Computed values

Li3Pd2Tl4 (P-3m1), (01-13) surface / DFT (r2SCAN) / specific surface energy 0.5 J/m²
PbPtS3 (Pnma), temperature: 300 / r²SCAN+rVV10 / c-axis phonon thermal conductivity κph at T = 300 K (Boltzmann transport equation, r²SCAN meta-GGA) 1.25 W/m·K
Zn3Mn3GeReN8 (R3m), double counting: fixed, bands: r2scan, kelvin: 600, wavelength: 5000 / r²SCAN+DMFT at 600 K with no U on the anions and a fixed double counting / PM-phase bandgap Eg in the DMFT calculation of optical spectra 0.0 eV / reflectivity at 5000 nm (DMFT) 52 % / α(5000 nm) from DMFT 7.4 per μm / ratio of DMFT to DFT optical spectral weight up to 0.5 eV 25 % / flat-surface solar absorptivity calculated by DMFT 69 % / T_vis of a 10 nm metal film from DMFT 53 %
Sn4As (R-3m) / r²SCAN, from the Fermi surface / ⟨ωp⟩ (r2SCAN) 6.49 eV
ordered Mg0.5Zn0.5Sb2 (P4_1) / hybrid DFT (HSE06) / theoretical smallest valence-to-conduction band separation at the same k-point 1.47 eV
Li6B4H (P-31m) / a learned potential, on a structure that the potential relaxed and DFT didn't / equilibrium volume V0 from ML force field relaxation only (no DFT relaxation) 10.83 Å³ per atom / MLIP formation energy (MLIP-relaxed structure, no DFT relaxation) -0.133 eV per atom / machine-learned force field energy above the hull of competing phases (MLFF-optimised geometry, not optimised by DFT) 114 meV per atom
CdAu2SnSe4 (C2/c) / DFT (r2SCAN) / magnetic moment per atom 0.0 μB/atom
CdZn2Te3 (Cc) / DFT (r2SCAN) / volume per atom 31 Å³ per atom
weberite-type La3TaO7 (101) surface (Cmcm) / DFT (r2SCAN) / ionisation energy 5.9 eV
WO3 (Pbcn) / hybrid DFT (HSE06) / theoretical smallest valence-to-conduction band separation at the same k-point 2.70 eV / mass density 6.94 g/cm3; vs lab value: density = 7160 kg/m³ (orthorhombic, 298 K); WO3 (P21/c): smallest direct gap = 3.5 eV (direct optical gap, photoelectrochemical)
Ba3Lu2Y2O9 (R3), temperature: 300 / Boltzmann equation in the hybrid HSE06 / average κL at 300 K (HSE06, BTE) 1.30 W/m·K / κL along the lowest-κ direction at 300 K (HSE06, BTE) 1.18 W/m·K / κph anisotropy ratio (max/min, 300 K, HSE06-BTE) 1.31 / mean fractional phonon linewidth ⟨Γ/ω⟩ at T = 300 K from HSE06 6.6 % / fraction of the lattice thermal conductivity due to wave-like tunneling at 300 K with the HSE06 hybrid functional 38 %
NiGeO3 (Pbca) / r²SCAN+U / bulk modulus B 135 GPa
AlGeBO5 (Pnnm) / TASK / theoretical smallest vertical gap minus fundamental gap at the TASK level 0.00 eV
PtSi2 (Cmce) / r²SCAN, from the Fermi surface / directionally averaged Drude plasma energy 4.52 eV
Sc3O4 (Pm-3m) / DFT (r2SCAN) / 300 K resistivity of 8-nm-wide square nanowires calculated with the r²SCAN functional 30.1 micro-ohm cm
Ba3GaN3 (P21/c) / HSEsol / magnetic moment per atom 0.0 μB/atom